Calculated properties

- orthorhombic NaTlSeTe (I2₁2₁2₁, #24): GGA-PBEsol CBM effective mass 0.15 mₑ
- cubic Ba₂AsTaO₆ (Fm3̄m, #225): OFR2 CBM effective mass 0.65 mₑ
- orthorhombic Sr₂SnTe₃ (Immm, #71): r2SCAN meta-GGA CBM effective mass 0.15 mₑ
- Sr2ZnO3 (Imm2): GGA-PBEsol CBM effective mass 0.39 mₑ
- rhombohedral KH₃N₃C₃O₃Cl (R3m, #160): r2SCAN meta-GGA (remark: doubtful) CBM effective mass 6.80 mₑ
- orthorhombic RbNa₂P (Pmmn, #59): AM05 (remark: doubtful: the gap is so narrow that the bands may be inverted) CBM effective mass 0.09 mₑ
- monoclinic YLuSi₂O₇ (C2, #5): HSE06 hybrid DFT CBM effective mass 0.50 mₑ
- CsK2Ac3Te6 (C2/m): HSE06 hybrid DFT (remark: doubtful) CBM effective mass 0.48 mₑ
- monoclinic MgB₂Se₂S₂ (Cm, #8): DFT-LDA CBM effective mass 0.53 mₑ
- CsAuC2 (P42/mmc): r²SCAN-L CBM effective mass 0.38 mₑ
- cubic MgHfIrAl (F4̄3m, #216): DFT-LDA CBM effective mass 1.18 mₑ
- NbRhPb (F-43m): WC CBM effective mass 0.21 mₑ
- tetragonal Cu₄ZrS₄ (I4̄2m, #121): GGA-PBEsol (remark: doubtful) CBM effective mass 0.53 mₑ
- Mg5Hg3S8 (P3m1): WC CBM effective mass 0.16 mₑ
- rhombohedral RbBiTe₂ (R3̄m, #166): GGA-PBEsol CBM effective mass 0.14 mₑ
- rhombohedral Al₂In₂GaN₅ (R3̄m, #166): TPSS CBM effective mass 0.18 mₑ
- cubic TaRhGe (F4̄3m, #216): r2SCAN meta-GGA CBM effective mass 0.27 mₑ
- tetragonal Rb₂CaCdAs₂ (P4̄m2, #115): PBEsol+SOC CBM effective mass 0.10 mₑ
- Cs2GaF5 (P4/mmm): PBEsol+D3(BJ) CBM effective mass 0.58 mₑ
- WSeCl4 (P-1): HSE06+D3(BJ) CBM effective mass 2.84 mₑ
- Be2Si2P3Sb (C2): GGA-PBEsol CBM effective mass 0.27 mₑ
- rhombohedral CsK₃Pb₄O₆ (R3, #146): DFT-LDA CBM effective mass 0.44 mₑ
- tetragonal Na₂BaSrP₂ (P4̄m2, #115): r²SCAN+D3(BJ) CBM effective mass 0.25 mₑ
- orthorhombic Ag₃Cl₂At (Imm2, #44): PBEsol+SOC CBM effective mass 0.13 mₑ